Simulation summary

According to r2SCAN, Mn3PtC in Pm-3m, #221 has a formation energy of -0.34 eV/atom.

According to r²SCAN+rVV10, Rb2AgInBr6 in P2_1/c, #14 has a magnetic moment of 0.00 μB/atom.

According to r2SCAN, LiLuW2O8 in P2/c, #13 has an electronic permittivity by r2SCAN of 4.16.

At the r2SCAN level, NbVTcGa in F-43m, #216 shows a formation energy of -0.32 eV/atom.

At the r2SCAN level, CsUF7 in Pmmn shows a magnetic moment of 0.00 μB/atom.

At the r²SCAN+U level, BiCoO3 in P21/c shows a formation energy of -1.21 eV/atom.

At the r2SCAN level, Ba4GaTe5 in C2/m shows a formation energy of -1.74 eV/atom.

At the r2SCAN level, Y5Ni2Bi in I4/mcm shows a density of 6.39 g/cm³, a cohesive energy of 4.50 eV/atom and a states at Fermi level of 0.85 per eV per atom.

According to r2SCAN, ScRu2 in P6_3/mmc, #194 has a bulk modulus of 206 GPa.

According to r2SCAN, KMnGa2As in P4/nmm, #129 has a volume of 22.1 Å³/atom.

According to r²SCAN+U, KNiO2 in Pmmn, #59 has a density of 3.85 g/cm³ and an energy above competing phases of 93 meV/atom.

At the HSE06 level, Cs3BaCa2Bi3 in Pmmn, #59 shows a calculated least direct gap of 1.47 eV.

At the HSE06 level, Sr2CaBr6 in Pnma, #62 shows a calculated least direct gap of 5.67 eV.

According to HSE06, niobium tetrachloride in C2/m, #12 has a calculated least direct gap of 2.07 eV.

According to r2SCAN, YPd3S4 in Pm-3n, #223 has a bulk modulus of 116 GPa.

According to PBEsol, Y2Co12Ni5 in Cm has a largest atomic moment of 1.67 μB, a magnetisation of 1.02 T, a size of the spin polarisation at Fermi level of 65 % and a lead of parallel spins over the best other order of 141 meV per magnetic atom.

According to PBE, Lu4O4NCl in P-3m1, #164 has a formation energy of -2.91 eV/atom.

At the HSE06 level, Ca2Zn2P2Te in R-3m, #166 shows a calculated least direct gap of 1.48 eV.

At the PBE level, K3(BH4)H2 in P3m1, #156 shows a magnetic moment of 0.00 μB/atom.

At the r2SCAN level, Nb4NiP in P4/mcc, #124 shows a magnetic moment of 0.00 μB/atom.

At the r2SCAN level, YBeAl in P6_3/mmc, #194 shows a magnetic moment of 0.00 μB/atom.

At the HSE06 level, thallium(I) arsenate in P6_3, #173 shows a calculated band gap of 3.38 eV.

According to r2SCAN, NaTlO2 in R-3m, #166 has a density of 8.03 g/cm³, an energy above competing phases of -151 meV/atom and a cohesive energy of 3.41 eV/atom.

At the r²SCAN+U level, Rb2FeF6 in C2/m, #12 shows a formation energy of -2.66 eV/atom.